crystal	space group	method	result
orthorhombic Co₅Ni₂Ga	Amm2, #38	r2SCAN	resistivity times mean free path along worst axis 16.4 ×10⁻¹⁶ Ω m²; spin polarisation of current 78 %
triclinic Ca₁₃Pd₂	P1̄, #2	r2SCAN	mean Bader charge (Ca) 0.58 e; mean Bader charge (Pd) -3.37 e
rhombohedral Ba₂Mg₃Al	R3̄m, #166	r2SCAN	interband ε2 (0.5 eV) 84; interband ε2 (0.75 eV) 65; interband ε2 (1 eV) 33; interband ε2 (1.25 eV) 19; interband ε2 (1.5 eV) 15; interband ε2 (2 eV) 14
monoclinic KTb(C₂O₄)(SO₄)·H₂O	P2₁/c, #14	r²SCAN+rVV10	hole mass (along a) 7.6 m_e
cubic BaCuSi	P2₁3, #198	r2SCAN	reflectance (450 nm) 52 %; reflectance (550 nm) 51 %; reflectance (633 nm) 44 %; reflectance (650 nm) 43 %
cubic ScNbCr₄	F4̄3m, #216	r2SCAN	log moment slope with log volume 6.40; hydrostatic bulk modulus 51.3 GPa
orthorhombic Mg₃Rh₂In	Cmmm, #65	r2SCAN	reflectance (450 nm) 40 %; reflectance (550 nm) 50 %; reflectance (633 nm) 54 %; reflectance (650 nm) 54 %
cubic Ru₂AlSi	Fm3̄m, #225	r2SCAN	mean Bader basin volume (Ru) 17.9 Å³; mean Bader basin volume (Al) 4.3 Å³; mean Bader basin volume (Si) 10.4 Å³